Calculated properties

[r2SCAN+U+rVV10] trigonal RbCaVBr6 (space group P312, trigonal): energy of formation = -1.65 eV/atom
[r2SCAN meta-GGA] ZrTi2Ni4Sb4 (space group I-42m): energy above hull = 11 meV/atom, cohesive energy = 4.64 eV/atom, density = 7.26 g/cm³, formation energy with spin-orbit coupling = -0.650 eV/atom
[r2SCAN+U] monoclinic FeTi2O2(PO4)2 (space group P2_1/c, monoclinic): site moments (Fe) = 3.49 μB
[r2SCAN+U] trigonal Na14Mn2O9 (space group P-3, trigonal): gap slope with pressure = 24.4 meV/GPa, theoretical gap slope with log volume = -1.40 eV, theoretical least direct gap slope with log volume = -1.44 eV, log moment slope with log volume = 0.01, hydrostatic bulk modulus = 57.6 GPa
[r2SCAN meta-GGA] monoclinic Sc2Ni2Ge (space group C2/c, monoclinic): states at the Fermi level per eV per atom of its element (Sc 3d) = 0.68, states at the Fermi level per eV per atom of its element (Ni 3d) = 0.39, states at the Fermi level per eV per atom of its element (Ge 4s) = 0.022, states at the Fermi level per eV per atom of its element (Ge 4p) = 0.34
[r2SCAN meta-GGA] tetragonal Sc2AgSi2 (space group P4/mbm, tetragonal): permittivity at 633 nm (ε1) = 4.0, permittivity at 633 nm (ε2) = 17
[r2SCAN meta-GGA] tetragonal La12ZnSn3 (space group P4/mmm, tetragonal): shear modulus = 20.7 GPa, Young's modulus = 53.1 GPa, Poisson ratio = 0.28, density = 6.82 g/cm³, hydrostatic bulk modulus = 40.8 GPa, universal anisotropy index = 0.29
[r2SCAN shifted to the HSE06 gap] orthorhombic Bi2O2(SeO4) (space group Ccce, orthorhombic): refractive index at 589 nm (along a) = 2.29, refractive index at 589 nm (along b) = 2.25, refractive index at 589 nm (along c) = 2.29
[r2SCAN meta-GGA] monoclinic Ti8C2N (space group C2/m, monoclinic): mean Bader charge (Ti) = 0.82 e, mean Bader charge (C) = -2.23 e, mean Bader charge (N) = -2.07 e
[r2SCAN+rVV10] orthorhombic Y4RuSe2 (space group Cmcm, orthorhombic): mean interband ε2 from 800 to 2500 nm = 22
[r2SCAN meta-GGA] cubic Ba2LaVO6 (space group Fm-3m, cubic): mean electron mass = 1.10 m_e
[r2SCAN meta-GGA] LiZnP (space group F-43m): electron density of states mass = 0.73 m_e, effective density of conduction states at 300 K = 1.6e+19 per cm³, distance to the next conduction band = 1.12 eV, hole mass = 0.38 m_e, hole density of states mass = 1.4 m_e, effective density of valence states at 300 K = 4e+19 per cm³